Computed values

* Na2Li2HfS2O2 (C2/m): TASK directional harmonic mean hole mass ⟨1/m_h*⟩⁻¹ 0.687 m₀